formula; space group; case; method; remark; formation energy from the elements [eV atom⁻¹]
Cs2PdSb2; Cmcm; -; PET-OMat-S (machine-learned potential); -; -0.49
NiCuAl2; R3m; -; r2SCAN+rVV10; -; -0.09
Ba3Cu2O6; I4/mmm; -; MACE-MPA-0 (machine-learned potential); -; -1.79
TaCo4Al5; P4/mmm; -; LDA; doubtful: it includes the strain energy of another functional's geometry; -0.59
LiZn2GaSe4; I-42m; -; MACE-MPA-0 (machine-learned potential); -; -0.83
SnTaO3; C2; -; LAK; doubtful: it includes the strain energy of another functional's geometry; -2.46
VNi3; P63/mmc; -; r2SCAN+rVV10; doubtful: it includes the strain energy of another functional's geometry; -0.20
Y6PSe3S2; C2/m; -; r2SCAN+rVV10; -; -2.20
Pd3Ni; I4/mmm; -; HSE06; doubtful: it includes the strain energy of another functional's geometry; -0.13
YPd2Si; P63/mmc; -; r2SCAN+rVV10; -; -0.92
eulytite (Bi4Si3O12); -; -; HSE06; -; -2.04
BaPb2C2O6F2; R-3m; sheet, 1 layer; SevenNet-l3i5 (machine-learned potential); doubtful: it includes the strain energy of another functional's geometry; -1.98
CaRh2Ge2; P4/nmm; -; HSE06; doubtful: it includes the strain energy of another functional's geometry; -0.88
Cu2InAlS2Se2; C2; -; r2SCAN+SOC; doubtful: it includes the strain energy of another functional's geometry; -0.73
Cd4HgSeTe4; Imm2; -; r2SCAN+SOC; doubtful: it includes the strain energy of another functional's geometry; -0.51
Sr3CaPt2Cu2Al8; Cm; -; PET-OMat-S (machine-learned potential); -; -0.56